Computed values

1. Mo₃MgS₄ (P-1): r2SCAN zz component of the Mg electric-field-gradient tensor in its principal axis system -1.93 ×10²¹ V/m², EFG asymmetry parameter η at the Mg site 0.67, magnitude of the Mg quadrupole coupling constant 9.28 MHz, highest nuclear quadrupole resonance frequency of magnesium 2.59 MHz
2. YTaIr2Al (I-4m2): r2SCAN zz component of the Al electric-field-gradient tensor in its principal axis system 0.78 ×10²¹ V/m², EFG asymmetry parameter η at the Al site 0.00, magnitude of the Al quadrupole coupling constant 2.75 MHz, highest nuclear quadrupole resonance frequency of aluminum 0.824 MHz
3. Ba2ZnSi2O7 (C2/c): r2SCAN zz component of the Ba electric-field-gradient tensor in its principal axis system -5.75 ×10²¹ V/m², EFG asymmetry parameter η at the Ba site 0.75, magnitude of the Ba quadrupole coupling constant 32.8 MHz, highest nuclear quadrupole resonance frequency of barium 17.9 MHz, zz component of the Zn electric-field-gradient tensor in its principal axis system -3.71 ×10²¹ V/m², EFG asymmetry parameter η at the Zn site 0.65
4. Ba₂CdH₆P₄O₁₆ (P2₁/c): r2SCAN zz component of the Ba electric-field-gradient tensor in its principal axis system -6.77 ×10²¹ V/m², EFG asymmetry parameter η at the Ba site 0.98, magnitude of the Ba quadrupole coupling constant 38.6 MHz, highest nuclear quadrupole resonance frequency of barium 22.2 MHz, zz component of the Cd electric-field-gradient tensor in its principal axis system -4.19 ×10²¹ V/m², EFG asymmetry parameter η at the Cd site 0.64